Simulation summary

r2SCAN+D3(BJ) predicts that ZrSnS2Te2 in P3m1 (remark: without LO-TO splitting) has a top optical phonon of 303 cm-1.

MACE-MPA-0 (machine-learned potential) gives Zr5Mo in C2/m (remark: without LO-TO splitting) a top optical phonon of 139 cm-1.